DFT results

We ran LDA on substitutional Mn on Ti sites at the (113) twin boundary in C54 TiSi₂ (1.4 solute atoms per nm², with a the shortest axis and c the longest) (remark: the functionals differ on the solute's moment) and found that its magnetic moment of the Mn solute is 0.00 μB. When the Mn-on-Al substitutional defect at a CsCl-type NiAl Σ5 (210)[001] symmetric tilt CSL boundary (2.73 solute atoms per nm²) is calculated with LDA, the magnetic moment of the Mn solute is 3.21 μB. We ran LDA on manganese substituted for silicon at the (111) twin boundary in MnP-structured NiSi (2.63 solute atoms per nm²) (remark: the solute's site lies off the boundary plane; the solute changed the boundary's structure) and found that its magnetic moment of the Mn solute is 3.30 μB. We ran LDA on Mn on the Co site at the Σ3 (112)[11̄0] symmetric tilt GB in CaF₂-type CoSi₂ (0.96 solute atoms per nm²) and found that its magnetic moment of the Mn solute is 0.97 μB.